Simulation summary

Calculations on PbSrTi2O6 [Amm2] (on the lattice of BaSrTi2O6) with mBJ (remark: doubtful) yield a hole eff. mass (directional harmonic avg.) of 1.087 m_e.

Calculations on PbCdS2 [P3m1] (at 2 GPa) with WC (remark: doubtful) yield a hole eff. mass (directional harmonic avg.) of 0.733 m_e.